Calculations on the gas-phase reaction Si(CH3)3(NHSi(CH3)3) + cyclo[OSiH2OSiH2OSiH2] → Si(CH3)3(NHSiH2OSiH2OSiH2OSi(CH3)3) (second reactant: a molecular model of a siloxane ring of three Si; surface modeled: silica) with ωB97X-D3(BJ) yield a molar activation entropy from infinitely separated reactants along the singlet reaction path at 1 bar and 298 K of -227.7 J/(mol K) and a zero-point energy correction to the activation enthalpy from separated reactants (singlet pathway) of 13.8 kJ/mol.
With r²SCAN+rVV10//rev-vdW-DF2, we obtain for the reaction NH$_{3}$* + I* → NH$_{2}$* + HI* on the Mo(321) surface (remark: the same calculation in rev-vdW-DF2 missed its lab check) an E$_{a}$ relative to separately adsorbed reactants of 1.60 eV.
Calculations on [Fe(CH$_{3}$N$_{5}$)(OH)(H$_{2}$O)$_{4}$]²⁺(aq) (octahedral, sextet, ligand bound by 1 ring N, protonated at ring N; ligand, in any protonation state: 5-aminotetrazolate) with ωB97M-V/SMD//B3LYP-D4 with no outer waters yield a Fe–ligand Wiberg bond order (ring N donor) of 0.28, a Fe–OH Wiberg bond index of 0.67, a smallest Fe–O(water) Wiberg bond index (WBI) of 0.17 and a max. WBI(Fe–OH2) of 0.22.
Calculations on the first transition state in the aqueous oxidation of the Ge-Ge bond of Ge(OH)3-GeH3 (a cluster model of germanium) by peracetic acid (3 further explicit waters, etchant at 1 mol/L, multistep oxidation; at this point: Ge-O forms) with ωB97M-V/SMD//B3LYP-D4 yield a Wiberg bond index of the Ge–Ge bond to the leaving group of 0.91, an IAO partial charge of the central Ge of 1.33 e, an IAO charge on the leaving Ge of 0.28 e and a Ge-O Wiberg bond order (forming bond) of 0.13.
Calculations on gaseous CoO2 (name: cobalt dioxide) with binary-encounter-Bethe (BEB) theory on Hartree-Fock orbitals with an ωB97M-V threshold (remark: not checked against measurements; its ionization threshold is unsure; Hartree-Fock's electronic state may differ from DFT's; a ground state's spin is unsure; spin-contaminated) yield an electron-impact TICS at 100 eV of 5.34 Å², an electron-impact TICS at 200 eV of 4.94 Å², an electron-impact TICS at 500 eV of 3.35 Å² and an electron-impact TICS at 1000 eV of 2.17 Å².
Calculations on polar orthorhombic HfO$_{2}$ (space group 29) with cation-site Al at 6.25% and compensating O vacancies on 1.56% of the O sublattice (0% biaxially strained (111) film, disorder represented by a single Hf$_{30}$Al$_{2}$O$_{63}$ SQS, concerted polarization flip, polar and spacer layers exchanging roles) with r²SCAN+rVV10 (remark: another path to the same state is lower) yield a V$_{TS}$ per cation of 34.21 Å³ and a calculated VBM–CBM gap (at the transition state) of 4.3 eV.
Calculations on an O atom (neighbours Zn at 1.94 Å (which has 4 O), Ga at 2.06 Å (5 O), Zn at 2.12 Å (5 O), In at 2.30 Å (5 O); 3.25 Å from the defect) at an O vacancy (charge 0; the missing O was bonded to 3 In and 1 Zn; nearest metals In at 1.8 Å, Zn at 1.8 Å, In at 2.5 Å, In at 3.1 Å and Zn at 3.6 Å) in non-crystalline In–Ga–Zn oxide with [In]:[Ga]:[Zn] = 4:2:3 (1 eV broadening applied, energy calibrant: measured ZnO peak) with LAK with a full core hole on r²SCAN geometries (remark: not checked against measurements; a learned potential made the glass) yield a σ$_{peak}$ (O K-edge absorption, 1st of 2 peaks) of 1.16 Mb and an oxygen K-edge photoabsorption cross section at peak 2 of 2 of 0.50 Mb.
Calculations on the removal of one surface atom as SiH4(g) on initially clean Si(111)-(2×2) adatom–rest-atom surface after adsorption of 10.4 H atoms per nm² (1.53 nm² surface cell) with RPBE//r²SCAN+rVV10 (remark: not checked against measurements; a rebuilt layer, which a real surface needn't reach; an upper bound) yield an energy required for removal at the least strongly held site found, any ligands being taken from the surface of 2.09 eV.
With rev-vdW-DF2//PBE0-D3(BJ), we obtain for the gas-phase reaction CoCp(CO)2 → CoCp(CO) + CO (remark: the same calculation in ωB97M-V missed its lab check) a reaction enthalpy at 298 K of 226.6 kJ/mol.
With r²SCAN+rVV10, we obtain for a substrate-free Hf$_{0.5}$Zr$_{0.5}$O$_{2}$ film with a thickness of 5 cation layers, cut parallel to the (111) plane of the polar Pca21 crystal (polar axis [001], Hf planes alternating with Zr planes, O → 2 F substitution at a coverage of 4 per 45 Å² on each surface) (remark: not checked against measurements; includes the effect of the field from its faces' net charge) an excess energy normalised to surface area, averaged over both sides, taking the crystal and free HF and H$_{2}$O at 0 K as zero of -0.846 J/m2, an E − E$_{ref}$ (ref.: bulk monoclinic P21/c with isolated HF and H$_{2}$O at 0 K) of -200.9 meV per cation and an oxygen-to-fluorine substitution energy of the bare film per O replaced by 2 F (reactant HF, byproduct H$_{2}$O, negative if favorable) of -1.776 eV.
With r²SCAN+rVV10, we obtain for fluorinated bixbyite In$_{2}$O$_{3}$(111) at 3.4 bridging F per square nanometre, following replacement of 0.6 O per square nanometre by 2 F apiece (1.78 nm² surface cell) a vacuum potential energy step change from the unmodified surface, relative to the deep-slab potential of 0.01 eV.
Calculations on the gas-phase reaction CH3CHNC(CH3)NC(CH2)CH3 → CH3C(CH2)NCCH3 + CH3CHN with r²SCAN+rVV10//PBE0-D3(BJ) (remark: not checked against measurements) yield a reaction enthalpy at 298 K of 306.1 kJ/mol.
With PBE0-D3(BJ), we obtain for gaseous Cr(PF3)6 an electric dipole moment of 0.00 D, an orbital energy of the HOMO of -8.07 eV, a calculated ΔE$_{HOMO}$-LUMO of 7.11 eV, an E$_{ZPVE}$ of 177.2 kJ/mol, a standard molar entropy S°_m(298 K) of 756 J/(mol K) and a harmonic frequency of the strongest IR band of 923 cm-1.
With DFT (LDA), we obtain for oxygen-deficient Ga-doped rutile TiO$_{2}$ (2 Ti-site Ga and 1 O vacancy in 8 f.u.) (most stable configuration found, (101)-oriented film coherently strained on RuO$_{2}$, P1 symmetry, axes of the ideal rutile cell, monodomain, 0 K, fixed strain) (remark: the same calculation in r2SCAN+rVV10 missed its lab check; for one orientation of the dopants; undoped rutile TiO2 comes out much too soft) a mean static dielectric constant ε$_{0}$ of 77.1, a static ε$_{r}$ perpendicular to the film surface of 75.4, a static k-value in the a direction of 101, a total (electronic + ionic) dielectric constant along b of 79.7 and a static permittivity ε$_{c}$ of 51.2.
With LAK ΔSCF on r²SCAN geometries, we obtain for an In atom (neighbours O at 2.08, 2.22, 2.29, 2.38 and 2.39 Å; H at 1.79 Å; nearest metal Ga at 3.02 Å; 1.79 Å from the defect) at interstitial H (charge -1; as H on metal; nearest metals In at 1.8 Å, Ga at 2.1 Å, Ga at 2.6 Å, Ga at 2.8 Å and Ga at 2.8 Å) in amorphous InGaZnO4 (cooled at 3 K/ps) (remark: not checked against measurements; a learned potential made the glass; usually not the lowest form at this charge; includes a lasting rearrangement of the glass; without the cell's charged background, about 0.2 eV higher per unit of positive charge) an In 3d BE shift vs. mean In BE of the defect-free film of 0.09 eV.
With PBE0-D3(BJ)//ωB97X-D3(BJ), we obtain for the gas-phase dissociative ionization e⁻ + BH(NEt2) → BH⁺ + NEt2 + 2 e⁻ (remark: not checked against measurements) a thermochemical onset at 0 K of 14.36 eV.